{"compound": "the reaction SiCl3CH3* → CH3* + SiCl3* on Si-terminated tetragonal WSi2(112)", "method": "RPBE//rev-vdW-DF2", "remark": "only an estimate, as no saddle converged; the reactant is unbound in this method, so this means little", "activation barrier from the adsorbed reactant [eV]": 2.13}
{"compound": "aqueous cleavage of the Si-O bond of Si(CH3)3-OSi(OH)3 (a cluster model of a silylated oxide or low-k film) by acid hydrolysis with H3O⁺", "system": "adduct-free direct pathway, 1 M etchant, 3 added explicit waters", "method": "LC-ωPBE-D3(BJ)/SMD//B3LYP-D4", "remark": "this method missed its lab check; probably too high, as the hydronium must stay beside the bond", "Gibbs energy of the reactant complex relative to the separated reactants (25 °C) [kJ/mol]": 25.7, "Gibbs energy of the transition state relative to the separated reactants (Si-O forms, Si-O breaks and H transfer, 25 °C) [kJ/mol]": 99.1, "Gibbs energy of the product complex relative to the separated reactants (25 °C) [kJ/mol]": 47.0}
{"compound": "interstitial O at the IrAl(110)/Ta-terminated WC-type TaN(0001) interface", "system": "one solute atom per 1.14 nm², with TaN strained -0.4% and -4.2% to fit a 9:16 surface-cell match at 5.9° rotation", "method": "r2SCAN meta-GGA", "remark": "this method missed its lab check; an idealized interface, with no sites tried inside the TaN; the host has moments that may be an artifact; the conductor would break within itself first", "Rice-Wang change in the work of separation per solute atom (negative if embrittling) (solute on the TaN fracture surface) [eV]": -3.03, "change in the work of separation per area (solute on the TaN fracture surface) [J/m²]": -0.43}
{"compound": "Co(0001) (clean surface)", "system": "surface Co atom (bonded to 9 Co, and to Cl and Mo of the adsorbate; 0.2 Å above the adsorbate-free surface's top heavy atom) beside reacted MoOCl4 (split into Cl2MoO (on Co) and 2 × Cl (on Co)), surface coverage 1.19 nm⁻²", "method": "PBEsol ΔSCF on r2SCAN+rVV10 geometries", "remark": "its lab check passed, but had no case like this; other products may be lower; about the mean of a spin-split line", "core-level Co 2p3/2 binding-energy shift (relative to the substrate's own line) [eV]": -0.14}
{"compound": "amorphous In-Zn oxide (In:Zn = 1:1)", "system": "In atom (bonded to 5 O; 2.75 Å from the defect) at an O vacancy holding two H (charge +2; as one H on metal and a hydroxyl; the missing O was bonded to 3 In and 1 Zn; nearest metals Zn at 1.9 Å, In at 2.2 Å, In at 2.2 Å, In at 2.7 Å and Zn at 3.3 Å)", "method": "HSE06 on r2SCAN geometries", "remark": "such values missed their lab check, which had only other elements; a learned potential made the glass; the structure isn't a minimum in HSE06", "quadrupole coupling C_Q of ¹¹⁵In [MHz]": 308}
{"compound": "gaseous PH2(OtBu)", "system": "name: (tert-butoxy)phosphine", "method": "ωB97X-D3(BJ)", "P-H distance (center to ligand) [Å]": 1.428, "P-O distance [Å]": 1.630, "H-P-H angle [degrees]": 92, "H-P-O angle [degrees]": 102}
{"compound": "F substituting for one Ti atom at a depth of 1.8 Å in Si-terminated C54 TiSi2(111)", "system": "lattice constants ordered a < b < c, fluorine displaced from the site upon relaxation", "method": "rev-vdW-DF2", "remark": "the clean surface is partly reconstructed; metastable, as the impurity lies lower away from the site", "height of F above the clean surface's top atoms [Å]": 0.03, "displacement of F from the lattice site [Å]": 2.40, "distance from F to the nearest Si [Å]": 1.76, "Bader charge of F [e]": -0.89, "largest displacement of a host atom [Å]": 1.02}
{"compound": "amorphous In-Ga-Zn oxide (In:Ga:Zn = 2:1:1)", "system": "O atom (bonded to 1 In and 3 Zn; 3.12 Å from the defect) at an O vacancy (charge 0; the missing O was bonded to 1 In, 1 Ga and 2 Zn; nearest metals In at 1.5 Å, Ga at 1.8 Å, Zn at 1.8 Å, Zn at 2.8 Å and Ga at 3.7 Å)", "method": "LAK on r2SCAN geometries", "remark": "such values missed their lab check; a learned potential made the glass", "quadrupole coupling C_Q of ¹⁷O [MHz]": 1.80}